First-principles data

According to HSE06 + SOC, free carriers (electrons) in zinc oxysulphate (Zn3O(SO4)2) [P21/m, No. 11] has a Seebeck coefficient at 300 K and a carrier concentration of 1e+18 cm⁻³ of -393 uV/K, a Seebeck coefficient at 300 K and a carrier concentration of 1e+19 cm⁻³ of -203 uV/K and a Seebeck coefficient at 300 K and a carrier concentration of 1e+20 cm⁻³ of -63 uV/K.
According to HSE06 + SOC, p-type carriers in As1 Se1 Te1 [C2/m, No. 12] has a Seebeck coefficient at 300 K and a carrier concentration of 1e+18 cm⁻³ of 275 uV/K, a Seebeck coefficient at 300 K and a carrier concentration of 1e+19 cm⁻³ of 126 uV/K, a Seebeck coefficient at 300 K and a carrier concentration of 1e+20 cm⁻³ of 114 uV/K and a Seebeck coefficient at 300 K and a carrier concentration of 1e+21 cm⁻³ of 25 uV/K.
At the HSE06 + SOC level, free carriers (electrons) in Ca1 Li1 Sb1 [Pnma, No. 62] shows a Seebeck coefficient at 300 K and a carrier concentration of 1e+18 cm⁻³ of -525 uV/K, a Seebeck coefficient at 300 K and a carrier concentration of 1e+19 cm⁻³ of -330 uV/K, a Seebeck coefficient at 300 K and a carrier concentration of 1e+20 cm⁻³ of -153 uV/K and a Seebeck coefficient at 300 K and a carrier concentration of 1e+21 cm⁻³ of -40 uV/K.
According to HSE06 + SOC, holes in Hf2Ni2GaBi [I-42d] has a Seebeck coefficient at 300 K and a carrier concentration of 1e+18 cm⁻³ of 560 uV/K, a Seebeck coefficient at 300 K and a carrier concentration of 1e+19 cm⁻³ of 366 uV/K, a Seebeck coefficient at 300 K and a carrier concentration of 1e+20 cm⁻³ of 193 uV/K and a Seebeck coefficient at 300 K and a carrier concentration of 1e+21 cm⁻³ of 57 uV/K.
At the r²SCAN + SOC level, p-type carriers in cadmium(II) telluride (CdTe) [P6422, No. 181] (remark: The undoped crystal's own electrons and holes change the coefficient by 10 μV/K or more up to 10¹⁹ per cm³ at 900 K, and the second set's often at heavier doping and lower temperature too. Those values hang on the gap, and on giving electrons and holes the same relaxation time. r2SCAN usually makes a gap too narrow. HSE06 gives these bands a gap of 0.81 eV) shows a Seebeck coefficient at 300 K and a carrier concentration of 1e+18 cm⁻³ of 478 uV/K, a Seebeck coefficient at 300 K and a carrier concentration of 1e+19 cm⁻³ of 286 uV/K, a Seebeck coefficient at 300 K and a carrier concentration of 1e+20 cm⁻³ of 108 uV/K and a Seebeck coefficient at 300 K and a carrier concentration of 1e+21 cm⁻³ of 19 uV/K.
According to HSE06 + SOC, free carriers (electrons) in barium thiocyanate (Ba(SCN)2) [C2/c, No. 15] has a Seebeck coefficient at 300 K and a carrier concentration of 1e+18 cm⁻³ of -700 uV/K, a Seebeck coefficient at 300 K and a carrier concentration of 1e+19 cm⁻³ of -502 uV/K, a Seebeck coefficient at 300 K and a carrier concentration of 1e+20 cm⁻³ of -307 uV/K and a Seebeck coefficient at 300 K and a carrier concentration of 1e+21 cm⁻³ of -123 uV/K.
At the HSE06 + SOC level, p-type carriers in 3R-moly disulfide shows a Seebeck coefficient at 300 K and a carrier concentration of 1e+18 cm⁻³ of 446 uV/K, a Seebeck coefficient at 300 K and a carrier concentration of 1e+19 cm⁻³ of 253 uV/K, a Seebeck coefficient at 300 K and a carrier concentration of 1e+20 cm⁻³ of 92 uV/K and a Seebeck coefficient at 300 K and a carrier concentration of 1e+21 cm⁻³ of 24 uV/K.
At the HSE06 + SOC level, electrons in KMg(NH)(NH2) [Pnma] shows a Seebeck coefficient at 300 K and a carrier concentration of 1e+18 cm⁻³ of -383 uV/K, a Seebeck coefficient at 300 K and a carrier concentration of 1e+19 cm⁻³ of -194 uV/K and a Seebeck coefficient at 300 K and a carrier concentration of 1e+20 cm⁻³ of -59 uV/K.
At the r²SCAN + SOC level, p-type carriers in neodymium ditelluride (NdTe2) [P4/nmm, No. 129] (remark: The undoped crystal's own electrons and holes change the coefficient by 10 μV/K or more up to 10²⁰ per cm³ at 300 K, up to 10²¹ at 600 K and up to 10²¹ at 900 K, and the second set's often at heavier doping and lower temperature too. Those values, of which some even have their sign reversed, hang on the overlap, and on giving electrons and holes the same relaxation time. r2SCAN can close a real gap) shows a Seebeck coefficient at 300 K and a carrier concentration of 1e+18 cm⁻³ of 0 uV/K, a Seebeck coefficient at 300 K and a carrier concentration of 1e+19 cm⁻³ of 0 uV/K, a Seebeck coefficient at 300 K and a carrier concentration of 1e+20 cm⁻³ of 1 uV/K and a Seebeck coefficient at 300 K and a carrier concentration of 1e+21 cm⁻³ of 0 uV/K.
According to r²SCAN + SOC, electrons in CaAl2Sb2O7 [R32] has a Seebeck coefficient at 300 K and a carrier concentration of 1e+18 cm⁻³ of -611 uV/K, a Seebeck coefficient at 300 K and a carrier concentration of 1e+19 cm⁻³ of -413 uV/K, a Seebeck coefficient at 300 K and a carrier concentration of 1e+20 cm⁻³ of -215 uV/K and a Seebeck coefficient at 300 K and a carrier concentration of 1e+21 cm⁻³ of -46 uV/K.
At the r²SCAN + SOC level, electrons in SrYCuTe2S [Cmcm] (remark: The undoped crystal's own electrons and holes change the coefficient by 10 μV/K or more up to 10¹⁸ per cm³ at 900 K, and the second set's often at heavier doping and lower temperature too. Those values hang on the gap, and on giving electrons and holes the same relaxation time. r2SCAN usually makes a gap too narrow. HSE06 gives these bands a gap of 1.04 eV) shows a Seebeck coefficient at 300 K and a carrier concentration of 1e+18 cm⁻³ of -404 uV/K, a Seebeck coefficient at 300 K and a carrier concentration of 1e+19 cm⁻³ of -213 uV/K and a Seebeck coefficient at 300 K and a carrier concentration of 1e+20 cm⁻³ of -69 uV/K.
At the HSE06 + SOC level, p-type carriers in gallium(III) arsenate (GaAsO4) [C2221, No. 20] (remark: The holes are so heavy that they may hop rather than move in bands, which the calculation assumes) shows a Seebeck coefficient at 300 K and a carrier concentration of 1e+18 cm⁻³ of 746 uV/K, a Seebeck coefficient at 300 K and a carrier concentration of 1e+19 cm⁻³ of 548 uV/K, a Seebeck coefficient at 300 K and a carrier concentration of 1e+20 cm⁻³ of 354 uV/K and a Seebeck coefficient at 300 K and a carrier concentration of 1e+21 cm⁻³ of 180 uV/K.
According to r²SCAN + SOC, free carriers (electrons) in Cd4 Se1 Te3 [Pmm2, No. 25] has a Seebeck coefficient at 300 K and a carrier concentration of 1e+18 cm⁻³ of -194 uV/K and a Seebeck coefficient at 300 K and a carrier concentration of 1e+19 cm⁻³ of -63 uV/K.
According to HSE06 + SOC, electrons in SrSnTa2O7 [I-4m2] has a Seebeck coefficient at 300 K and a carrier concentration of 1e+18 cm⁻³ of -470 uV/K, a Seebeck coefficient at 300 K and a carrier concentration of 1e+19 cm⁻³ of -272 uV/K, a Seebeck coefficient at 300 K and a carrier concentration of 1e+20 cm⁻³ of -92 uV/K and a Seebeck coefficient at 300 K and a carrier concentration of 1e+21 cm⁻³ of -18 uV/K.
According to r²SCAN + SOC, p-type carriers in disilver sulfide (Ag2S) [Cmcm, No. 63] has a Seebeck coefficient at 300 K and a carrier concentration of 1e+18 cm⁻³ of 624 uV/K, a Seebeck coefficient at 300 K and a carrier concentration of 1e+19 cm⁻³ of 426 uV/K, a Seebeck coefficient at 300 K and a carrier concentration of 1e+20 cm⁻³ of 233 uV/K and a Seebeck coefficient at 300 K and a carrier concentration of 1e+21 cm⁻³ of 84 uV/K.
According to HSE06 + SOC, free carriers (electrons) in Ag2 S1 Sn1 Te2 [Cmc21, No. 36] has a Seebeck coefficient at 300 K and a carrier concentration of 1e+18 cm⁻³ of -218 uV/K, a Seebeck coefficient at 300 K and a carrier concentration of 1e+19 cm⁻³ of -74 uV/K and a Seebeck coefficient at 300 K and a carrier concentration of 1e+20 cm⁻³ of -39 uV/K.